Computed values

* SiO₂ (amorphous, Si-CH₃ coverage 4.1 nm⁻²), etch step (*O)2Si(CH3)2 + HF(g) + HF(g) → (*O)2SiF(CH3) + CH4(g) + HF(g) (HF replacing CH3, with a second HF as the proton's relay), reacting Si: initial d(Si-O) = 1.64, 1.65 Å, d(Si-C) = 1.84, 1.85 Å, 1.85 Å bond broken, 1.45 nm² supercell: transition-state theory on HSE06-D3(BJ)//r²SCAN+rVV10 with a ωB97M-V cluster correction (remark: r2SCAN+rVV10 missed its lab check on barriers; may include the release of crowding strain; one patch of a glass that a learned potential made; one site of one small amorphous model) log10 of the forward rate constant (s⁻¹) at 25 °C, starting from the adsorbed reactant -23.6, log10 of the forward rate constant (s⁻¹) at 250 °C, starting from the adsorbed reactant -8.5, log10 of the forward rate constant (s⁻¹) at 600 °C, starting from the adsorbed reactant -0.5